Computed values

With DFT (r2SCAN), we obtain for trigonal Mo₂Ta (P-3m1) a net spin moment of 0.00 μB per atom. Calculations on rhombohedral Sn₂InSb (R3m) with DFT (r2SCAN) yield a net spin moment of 0.00 μB per atom. Calculations on trigonal CrAl₃Be₁₈O₂₄ (P-31m) with r2SCAN+U (remark: the magnetic order is undecided) yield a net spin moment of 0.07 μB per atom. With DFT (r2SCAN), we obtain for WFeSi (F-43m) a net spin moment of 0.00 μB per atom.